{"compound": "rhombohedral AgCoAs4", "space_group": "R-3m", "system": "Ge substitutional on As (GeAs) (10-fold site), doped with 6.25% germanium", "method": "PBE+SOC", "average DOS within approximately ±0.4 eV of the Fermi level [states/eV per atom]": 0.476}
{"compound": "WMoP2As2", "space_group": "Cm", "method": "r2SCAN meta-GGA", "average DOS within approximately ±0.4 eV of the Fermi level [states/eV per atom]": 0.203}
{"compound": "Fe9Co7", "space_group": "Pm-3m", "method": "DFT (PBEsol)", "remark": "doubtful", "average DOS within approximately ±0.4 eV of the Fermi level [states/eV per atom]": 0.711}
{"compound": "tetragonal AlCo", "space_group": "P4/mmm", "system": "at a (001) biaxial strain of -2%", "method": "DFT (PBE)", "average DOS within approximately ±0.4 eV of the Fermi level [states/eV per atom]": 0.432}